DFT results

According to r2SCAN, tetragonal Pt2Au in I4/mmm has a phonon resistivity ρ_ph perpendicular to c at T = 300 K of 12.07 micro-ohm cm, an e-ph resistivity at 300 K (I ∥ c) of 14.22 micro-ohm cm, an electron-phonon coupling strength λ of 0.426 and an electron mean free path at 300 K of 7.367 nm.
At the DD-RSH-CAM level, tetragonal GeC in P4_2/mnm (with the lattice vectors of SiC) shows a theoretical E_g of 3.14 eV.
According to r2SCAN, rhombohedral GeSi7C2 in R3m (biaxially strained by -3% in the (0001) plane, cell otherwise fixed) (remark: without LO-TO splitting) has a highest Γ-point phonon frequency of 784 cm-1.
According to PBEsol, orthorhombic YMoO3 in Pnma (uniaxial [001] strain of +2.4%, laterally clamped) (remark: not the ground state) has a total magnetic moment per atom of 0.15 μ_B/atom.